Si0.5Ge0.5(100)-(2×1), with one H on each dimer atom, band of the Si-H stretch of SiH bonded to Ge and two Si (mixed with the Si-H stretch of SiH bonded to two Ge and Si; Si-H stretch of SiH bonded to three Ge; one mode per cell), 1.2 nm² cell by PBEsol (remark: not checked against measurements; one random arrangement of the alloy) -> infrared band strength per cell for out-of-plane polarisation 3.3 km/mol